At the PBEsol0 level, a sheet of Bi6SSe4Te4 (remark: doubtful) shows an ionization potential of 6.47 eV.
According to r2SCAN+rVV10, a 2D slab of ZrSSe (lattice parameters set to SnSSe values) has an ionization potential of 6.22 eV.
At the r²SCAN level, a 2D slab of AuCuO4Br2 shows an ionization potential of 6.85 eV.
At the r²SCAN level, a sheet of WMoS2Se2 (+3.2% uniaxial strain along a shortest lattice vector, other dimensions held) shows an ionization potential of 5.66 eV.
According to r²SCAN, a 2D slab of ordered MoSe1.5S0.5 (remark: doubtful) has an ionization potential of 5.85 eV.
At the HSE level, a 2D slab of zirconium tin sulfide ZrSnS4 shows an ionization potential of 7.25 eV.
At the GGA-PBEsol level, a 2D slab of manganous iodide (uniaxial Δa/a0 = -2%, with a the shortest lattice vector) shows an ionization potential of 5.24 eV.
According to GGA-PBE, a sheet of LiAlBr4 has an ionization potential of 6.82 eV.
At the DFT-LDA level, a 2D slab of ordered In0.5Ga0.5Se (in-plane strain: +2.25%, biaxial) (remark: doubtful) shows an ionization potential of 6.11 eV.
At the PBE+D3(BJ) level, a 2D slab of Bi2Sb4Se6Te3 shows an ionization potential of 5.58 eV.
According to GGA-PBE, a 2D slab of GeBiSbTe4 (uniaxial strain of +2% in the sheet plane, transverse to the shortest primitive vector) has an ionization potential of 5.04 eV.
At the r²SCAN level, a 2D slab of tungsten(IV) sulfide (in-plane strain: +2%, biaxial) shows an ionization potential of 5.77 eV.
According to PBE+SOC, a sheet of SnGe5S3Se3 (remark: doubtful) has an ionization potential of 4.38 eV.
According to GGA-PBEsol, a 2D slab of WSSe (in-plane strain: +0.75%, biaxial) (remark: doubtful) has an ionization potential of 5.85 eV.
At the GGA-PBE level, a 2D slab of WSeTe (in-plane strain: -1%, biaxial) (remark: doubtful) shows an ionization potential of 5.24 eV.
At the r²SCAN level, a 2D slab of tin platinum sulfide SnPt2S6 shows an ionization potential of 6.44 eV.
At the HSE03 level, a 2D slab of hafnium tin sulfide HfSnS4 shows an ionization potential of 7.15 eV.
According to GGA-PBE, a 2D slab of vanadium(IV) selenide has an ionization potential of 5.55 eV.
At the r²SCAN level, a 2D slab of Ga6Te3Se2S (uniaxial Δa/a0 = +6%, with a the shortest lattice vector) (remark: doubtful) shows an ionization potential of 5.79 eV.
According to revTPSS, a 2D slab of gold gallium bromide AuGaBr4 has an ionization potential of 5.52 eV.
According to GGA-PBE, a 2D slab of ordered W0.5Mo0.5S2 (uniaxial strain of -0.75% in the sheet plane, transverse to the shortest primitive vector) has an ionization potential of 5.83 eV.
According to vdW-DF-cx, a 2D slab of hafnium zirconium titanium selenide HfZrTiSe6 has an ionization potential of 5.48 eV.
According to r²SCAN, a sheet of HfW2S3Se3 (+0.5% biaxial strain in its plane) (remark: doubtful) has an ionization potential of 5.87 eV.
At the LAK level, a 2D slab of GaSbSTe2 (remark: doubtful) shows an ionization potential of 5.72 eV.